Calculations on NiInGaO4 (Imma) with r2SCAN+U shifted to the HSE06 gap yield an onset of direct absorption at 1 per μm of 3.94 eV, a calculated onset above band gap of 1.07 eV, an onset of direct absorption at 10 per μm of 4.63 eV, a direct absorption at 589 nm of 0.00 per μm and an efficiency of an ideal solar cell 0.5 μm thick by direct absorption of 0.4 %.

With r2SCAN shifted to the HSE06 gap, we obtain for SrPd(SO₄)₂ (R-3) an onset of direct absorption at 1 per μm of 3.55 eV, a calculated onset above band gap of 0.06 eV, an onset of direct absorption at 10 per μm of 4.36 eV, a direct absorption at 589 nm of 0.00 per μm and an efficiency of an ideal solar cell 0.5 μm thick by direct absorption of 1.0 %.

Calculations on KCd(CO₃)F (P-6c2) with r2SCAN shifted to the HSE06 gap yield an onset of direct absorption at 1 per μm of 5.69 eV, a calculated onset above band gap of 0.77 eV, an onset of direct absorption at 10 per μm of 6.66 eV, a direct absorption at 589 nm of 0.00 per μm and an efficiency of an ideal solar cell 0.5 μm thick by direct absorption of 0.0 %.

With r2SCAN shifted to the HSE06 gap, we obtain for scandium oxyfluoride (Pnma) an onset of direct absorption at 1 per μm of 7.06 eV, a calculated onset above band gap of 0.14 eV, an onset of direct absorption at 10 per μm of 7.24 eV, a direct absorption at 589 nm of 0.00 per μm and an efficiency of an ideal solar cell 0.5 μm thick by direct absorption of 0.0 %.

With r2SCAN shifted to the HSE06 gap, we obtain for Ba₆Mg₇H₂₆ (Immm) an onset of direct absorption at 1 per μm of 4.32 eV, a calculated onset above band gap of 0.33 eV, an onset of direct absorption at 10 per μm of 4.95 eV, a direct absorption at 589 nm of 0.00 per μm and an efficiency of an ideal solar cell 0.5 μm thick by direct absorption of 0.0 %.

With r2SCAN shifted to the HSE06 gap + spin-orbit coupling, we obtain for ZnPt(CN)4 (P42/mcm) an onset of direct absorption at 1 per μm of 5.25 eV, a calculated onset above band gap of 0.05 eV, an onset of direct absorption at 10 per μm of 5.25 eV, a direct absorption at 589 nm of 0.00 per μm and an efficiency of an ideal solar cell 0.5 μm thick by direct absorption of 0.0 %.

With r2SCAN shifted to the HSE06 gap, we obtain for Pb4HgF10 (R-3m) an onset of direct absorption at 1 per μm of 4.06 eV, a calculated onset above band gap of 0.31 eV, an onset of direct absorption at 10 per μm of 5.10 eV, a direct absorption at 589 nm of 0.00 per μm and an efficiency of an ideal solar cell 0.5 μm thick by direct absorption of 0.0 %.

Calculations on CsAgPmCl₅ (C2/c) with r2SCAN+rVV10 shifted to the HSE06 gap (remark: 4f levels left out) yield an onset of direct absorption at 1 per μm of 4.96 eV, a calculated onset above band gap of 0.27 eV, an onset of direct absorption at 10 per μm of 5.42 eV, a direct absorption at 589 nm of 0.00 per μm and an efficiency of an ideal solar cell 0.5 μm thick by direct absorption of 0.0 %.